Calculated properties

1. MnRu3Pt2Pd2 (space group Pmmm): MACE-MPA-0 (machine-learned potential) (remark: not the ground state) bulk modulus 234 GPa
2. CoRu (space group R-3m, rhombohedral): vdW-DF2 (remark: not the ground state; doubtful: it includes the strain energy of another functional's geometry) energy of formation 0.27 eV/atom
3. AlGa₂BN₄ (space group Pm, monoclinic): PBE mean electron mass 0.36 m_e
4. ordered Sn₀.₂₅Si₀.₇₅S₂ (space group C2, monoclinic), applied [010]–[001] shear of +1.8%: PBE mean distance to the nearest neighbour 2.173 Å, shortest distance from Si to its first shell of neighbours 2.136 Å, longest distance from Si to its first shell of neighbours 2.171 Å
5. α-silicon nitride, +1.6% (10-10) biaxial strain: GFN1-xTB (tight binding) mean electron mass 0.94 m_e; vs measured: Si3N4 (amorphous): electron mass = 0.5 m_e (film, approximate value)
6. InSbSe3 (space group R3m), at 8 GPa: optB88-vdW volume 23.4 Å³/atom
7. ordered PbS₀.₂₅Se₀.₇₅ (space group Pmm2, orthorhombic): PBE (remark: doubtful: the gap is so narrow that the bands may be inverted) mean electron mass 0.13 m_e
8. AlSc₂YN₄ (space group I4/mmm, tetragonal): PET-OMat-S (machine-learned potential) (remark: without LO-TO splitting) top optical phonon 538 cm-1